1. As2 Cr1 (P63/mmc, hexagonal): RPA@r2SCAN formation energy -0.05 eV per atom
2. Cd2 N1 Sc1 (R-3m, rhombohedral): RPA@r2SCAN formation energy 0.34 eV per atom
3. Ca4Pt4ZnCd (Pmmn), 2 + 2 superlattice: PET-OMAD-S (machine-learned potential) formation energy -0.81 eV per atom
4. Au1 Cs2 Cu1 Se1 Te1 (Cm, monoclinic), superlattice with a 1 + 1 repeat: PET-OMat-S+D3(BJ) (machine-learned potential) formation energy -0.62 eV per atom
5. Au1 Ca1 Co1 Ge1 Si1 (Imm2, orthorhombic), superlattice with a 1 + 1 repeat: r2SCAN formation energy -0.44 eV per atom
6. CoPdMn2 (R-3m): r2SCAN (remark: doubtful) formation energy -0.12 eV per atom
7. N2 Nb1 Sc1 (P63/mmc, hexagonal): PET-OMat-S (machine-learned potential) formation energy -1.66 eV per atom
8. Hf1 N1 Zn1 Zr1 (C2/m, monoclinic), superlattice with a 2 + 2 repeat: PBEsol formation energy -1.12 eV per atom